With r2SCAN+rVV10, we obtain for tetrakis(tert-butoxo)hafnium adsorbed on Al2O3 (amorphous, 7.2 surface F per nm²) (2.22 nm² cell) (remark: includes a rearrangement of the surface; one patch of a glass that a learned potential made; the slab has a lower form) a shortest distance from the molecule's O to the surface's Al of 1.77 Å, a shortest distance from the molecule's Hf to the surface's F of 2.18 Å, an elongation of the molecule's most stretched Hf-O bond on adsorption of 14 % and a net Bader charge of the adsorbed molecule of 0.03 e.